Calculated properties

HSE06 run on an O vacancy with added F near the interface of amorphous Al2O3 on amorphous SiO2, 0.5 Å into the amorphous Al2O3 from interface 2 (remark: one site in one model; a metastable level; this method missed its lab check) finished: transition level above valence band of amorphous Al2O3 (+1/0) = 5.25 eV, transition level above valence band of amorphous Al2O3 (0/-1) = 4.03 eV